Q: What does DFT (r2SCAN) give for IrCo$_3$Al$_4$ (P4/mmm)?
A: The unit-cell parameter a is 2.878 Å, the lattice constant c is 11.43 Å, the ρ is 8.362 g/cm3 and the mean nearest-neighbour distance is 2.474 Å.

Q: What does DFT (r2SCAN) give for Hg$_3$Zn$_2$Se$_5$ (Cm) (+2% [100] uniaxial strain)?
A: The unit-cell parameter a is 14.30 Å, the cell parameter along the b axis is 4.192 Å, the lattice constant c is 10.36 Å, the ρ is 6.978 g/cm3, the mean nearest-neighbour distance is 2.529 Å and the d$_{min}$(Hg–first shell) is 2.671 Å.